Calculated properties

Calculations on Co2PtTiGe (Amm2) (at 6 GPa) with PBEsol+DMFT yield a largest paramagnetic-state d-shell local moment at long times of 0.581 μB, a largest instantaneous d-shell magnetic moment of 1.598 μB and a quasiparticle mass renormalization of 1.949. Calculations on Fe4CoNi3B4 (Amm2) with PBEsol+DMFT yield a largest paramagnetic-state d-shell local moment at long times of 1.318 μB, a largest instantaneous d-shell magnetic moment of 2.112 μB and a quasiparticle mass renormalization of 2.467. Calculations on MgCu2O3 (Pmmn) (+0.5% uniaxial strain along [100]) with PBEsol+DMFT yield a largest paramagnetic-state d-shell local moment at long times of 0.855 μB and a largest instantaneous d-shell magnetic moment of 0.938 μB. With PBEsol+DMFT, we obtain for N1 Sc1 Ti2 (P63/mmc, hexagonal) a largest paramagnetic-state d-shell local moment at long times of 0.142 μB, a largest instantaneous d-shell magnetic moment of 1.560 μB and a quasiparticle mass renormalization of 1.125. With PBEsol+DMFT, we obtain for C1 Fe6 N2 (P-31m, trigonal) (under 10 GPa pressure) a largest paramagnetic-state d-shell local moment at long times of 0.823 μB, a largest instantaneous d-shell magnetic moment of 1.961 μB and a quasiparticle mass renormalization of 2.189. With PBEsol+DMFT, we obtain for Co4 Cr3 Fe1 (I4/mmm, tetragonal) a largest paramagnetic-state d-shell local moment at long times of 0.826 μB, a largest instantaneous d-shell magnetic moment of 2.041 μB and a quasiparticle mass renormalization of 1.629. With PBEsol+DMFT, we obtain for N4 Sn1 Ti1 V1 (Cmc21, orthorhombic) a largest paramagnetic-state d-shell local moment at long times of 0.261 μB, a largest instantaneous d-shell magnetic moment of 1.627 μB and a quasiparticle mass renormalization of 1.256. With PBEsol+DMFT, we obtain for Pt4NiCu3 (P4/mmm) a largest paramagnetic-state d-shell local moment at long times of 0.424 μB, a largest instantaneous d-shell magnetic moment of 1.082 μB and a quasiparticle mass renormalization of 1.324. Calculations on Co1 Ni1 Pt2 (P4/mmm, tetragonal) with PBEsol+DMFT yield a largest paramagnetic-state d-shell local moment at long times of 1.199 μB, a largest instantaneous d-shell magnetic moment of 1.762 μB and a quasiparticle mass renormalization of 2.289. Calculations on As2 Mo1 (Cmc21, orthorhombic) (+2% equibiaxial strain in (001), other strain components zero) with PBEsol+DMFT yield a largest paramagnetic-state d-shell local moment at long times of 0.096 μB, a largest instantaneous d-shell magnetic moment of 1.748 μB and a quasiparticle mass renormalization of 1.128. Calculations on T′-La2CuO4 (I4/mmm, tetragonal) (ε_biax = +0.8% in the (100) plane) with PBEsol+DMFT yield a largest paramagnetic-state d-shell local moment at long times of 0.148 μB, a largest instantaneous d-shell magnetic moment of 0.725 μB and a quasiparticle mass renormalization of 1.434. Calculations on BaPd2Sb2 (I4/mmm) with PBEsol+DMFT yield a largest paramagnetic-state d-shell local moment at long times of 0.021 μB, a largest instantaneous d-shell magnetic moment of 0.652 μB and a quasiparticle mass renormalization of 1.014. Calculations on Al1 Fe1 Ga1 Ta6 (P-6, hexagonal) (uniaxial [0001] strain of -0.5%) with PBEsol+DMFT yield a largest paramagnetic-state d-shell local moment at long times of 0.143 μB, a largest instantaneous d-shell magnetic moment of 1.724 μB and a quasiparticle mass renormalization of 1.048. With PBEsol+DMFT, we obtain for Nb2 Pd1 Te4 (C2/m, monoclinic) a largest paramagnetic-state d-shell local moment at long times of 0.154 μB, a largest instantaneous d-shell magnetic moment of 1.746 μB and a quasiparticle mass renormalization of 1.102. Calculations on Ge3 Ta3 Ti1 V2 (Amm2, orthorhombic) (+4.5% [001]/[100] shear strain) with PBEsol+DMFT yield a largest paramagnetic-state d-shell local moment at long times of 0.623 μB, a largest instantaneous d-shell magnetic moment of 1.944 μB and a quasiparticle mass renormalization of 1.374. Calculations on Mg2TiAl (P4/mmm) with PBEsol+DMFT yield a largest paramagnetic-state d-shell local moment at long times of 0.462 μB, a largest instantaneous d-shell magnetic moment of 1.815 μB and a quasiparticle mass renormalization of 1.399.